First-principles data

Crystal	Symmetry	System	Theory	Remark	Result
Ge-doped t-ZrO2 (P42/nmc, 6.25% Ge on cation sites)	-	film constrained in plane to the (111) net of the polar phase, biaxially strained by -1%, own lowest-energy orientation, alloy modeled by one Zr30Ge2O64 SQS	DFT (LDA)	not checked against measurements	calculated band gap (counting any defect levels) 4.11 eV
monoclinic hafnium dioxide	No. 14	hydrogen interstitial, N_defect = 1e20 cm^-3, charge state +1, free-carrier scattering omitted	PBEsol (partly with r2SCAN force constants) + T-matrix and Boltzmann transport	the same calculation in r2SCAN missed its lab check on dopants that give free carriers; the defect's scattering is probably a little low; the host's anharmonic force constants fit less well than usual	mean phonon-defect scattering rate from the force-constant change alone (1.5 THz) 0.44 ns⁻¹; mean phonon-defect scattering rate from the force-constant change alone (2 THz) 1.6 ns⁻¹; mean phonon-defect scattering rate from the force-constant change alone (3 THz) 9.5 ns⁻¹; mean phonon-defect scattering rate from the force-constant change alone (4 THz) 23 ns⁻¹; mean phonon-defect scattering rate from the force-constant change alone (6 THz) 41 ns⁻¹; mean phonon-defect scattering rate from the force-constant change alone (8 THz) 55 ns⁻¹
RuF4 adsorbed on Al-terminated RuAl(100) precovered with 11.2 F per nm²	-	lateral cell area: 1.07 nm²	rev-vdW-DF2	this method missed its lab check on clean surfaces; the surface itself rearranges; the layer rearranges into a higher form than its reference, and a lower one may exist	adsorption energy (negative if bound) -4.95 eV; change in adsorption energy from the clean surface (positive if weaker) 3.44 eV
dissociative electron attachment to gas-phase YBr2(NH2) yielding Br⁻ and YBr(NH2)	-	-	B2GP-PLYP-D3(BJ)//ωB97X-D3(BJ)	not checked against measurements	thermochemical threshold energy at 0 K 1.50 eV
the 180° domain wall on (31-40) in wurtzite MgTe	-	an IDB* with a kink every 3½ cells, whose step moves those kinks	r2SCAN+rVV10	not checked against measurements; small changes of the gap are unreliable	calculated band gap (of a single domain, on the supercell's k-mesh) 3.16 eV; calculated band gap (with the walls, on the supercell's k-mesh) 3.11 eV; valence band edge relative to a single domain's 0.06 eV; conduction band edge relative to a single domain's 0.02 eV
polar orthorhombic (Pca21) Hf0.5Zr0.5O2 with Sb on 6.25% of the cation sites and compensating vacancies on 1.56% of the O sites	-	stress-free, one quasi-random Hf15Zr15Sb2O63 cell, lowest unconstrained path found for polarization reversal in 32 formula units	HSE06 on r2SCAN+rVV10 geometries	not checked against measurements	switching barrier 42.7 meV per formula unit
antiparallel-stacked heterobilayer of SnS2 atop H-phase MoTe2 with the stacking sequence AbA BaC	-	stacking notation starts at the bottom, capitals mark anions, common in-plane lattice imposed on the layers	rev-vdW-DF2 with spin-orbit coupling	not checked against measurements; rough, as the gap is nearly or fully closed	valence band maximum relative to the vacuum above (at K) -5.361 eV; share of the valence band maximum on layer 1 from the bottom 100 %; share of the valence band maximum on layer 2 from the bottom 0.00 %; conduction band minimum relative to the vacuum above (at M) -5.340 eV; share of the conduction band minimum on layer 1 from the bottom 10 %; share of the conduction band minimum on layer 2 from the bottom 90 %
gas-phase silylation Cu(Me-amd) + SiH4 → Cu(SiH3) + HMe-amd	-	HMe-amd: N,N'-dimethylacetamidine, Me-amd: N,N'-dimethylacetamidinate	ωB97M-V//ωB97X-D3(BJ)	not checked against measurements	reaction enthalpy at 298 K -12.3 kJ/mol; Gibbs energy of reaction at 100 °C and 1 bar -21.6 kJ/mol; Gibbs energy of reaction at 200 °C and 1 bar -24.5 kJ/mol; Gibbs energy of reaction at 300 °C and 1 bar -27.5 kJ/mol; Gibbs energy of reaction at 400 °C and 1 bar -30.6 kJ/mol